Simulation summary

When a neutral vacant tellurium site in monoclinic Ge5Te6 (space group C2/m) (tellurium chemical potential at its upper limit) is calculated with DFT-r2SCAN, the ΔEf is 0.6 eV.
When Th2Zn17-type Sm2Fe15Al2 (10-11) is calculated with DFT-r2SCAN, the WF is 3.7 eV.
When a neutral N vacancy in Ti3Ga2N (space group P4132) is calculated with DFT-r2SCAN, the net magnetic moment of the vacancy supercell relative to the pristine supercell is 0.00 Bohr magnetons.
We ran DFT-r2SCAN on tetragonal KAlTe2 (space group I4/mcm) and found that its K0 is 21 GPa.
When tetragonal BaLa5Te8 (space group I-4) is calculated with DFT-PBEsol, the theoretical density is 6.91 g/cc, the energy above the lowest-energy combination of other phases is 3 meV atom⁻¹ and the density of states at the Fermi level is 0.63 per eV per atom.
When trigonal CaMn2Sb2 (space group P-3m1) is calculated with r²SCAN+rVV10, the theoretical density is 5.03 g/cc, the energy above the lowest-energy combination of other phases is -42 meV atom⁻¹ and the cohesive energy per atom is 3.57 eV per atom.
When orthorhombic MnB2O4 (space group Pbcn) is calculated with r²SCAN+U, the maximum local magnetic moment is 4.19 Bohr magnetons, the magnetization is 0.00 T and the lowest energy among non-FM spin configurations, referenced to FM is -1 meV per magnetic atom.
We ran DFT-r2SCAN on SrPd2In (space group P63/mmc) and found that its volume per atom is 24 Å3/atom.
When the (110) surface of In2MoO6 (space group P42/mnm) is calculated with HSE06, as a correction to r²SCAN+rVV10, the ionization potential from the HSE06 hybrid functional is 8.26 eV and the HSE06 electron affinity of the most stable surface is 5.93 eV.
When tetragonal LiAl12 (101) (space group I4/mmm) is calculated with DFT-r2SCAN, the specific surface energy is 0.8 J m-2.
When Zr5C4O (space group R-3m) is calculated with DFT-r2SCAN, the K0 is 219 GPa.
When the (0001) surface of Y3InO6 (space group R-3) is calculated with DFT-r2SCAN, the specific surface energy is 1.4 J m-2.
When cubic La4Bi3 (space group I-43d) is calculated with DFT-r2SCAN, the net spin moment is 0.4 μB per atom.
We ran optB86b-vdW on trigonal GeAs4Se7 (space group P-3m1) and found that its formation energy from the elements is -0.1 eV per atom.
We ran DFT-r2SCAN on orthorhombic BaInBi (101) (space group Pnma) and found that its molecular H2O adsorption energy (DFT, r2SCAN) is -0.76 eV.
When Sr3BiN (space group Pm-3m) is calculated with r²SCANh, the formation energy from the elements is -1.1 eV per atom.